Calculations on tetragonal ZnHg₂BeTe₄ (P-4m2) with r2SCAN meta-GGA yield an electron effective mass m* of 0.07 m₀.
Calculations on orthorhombic Ni₂Pd₆Fe (Fmmm) (+2.4% biaxial strain in the (001) plane, other dimensions held) with BEEF-vdW yield a DOS within ~0.2 eV of EF of 0.907 states/eV per atom, a degree of spin polarisation around EF of -62.46 % and a maximum local spin moment of 3.210 μB.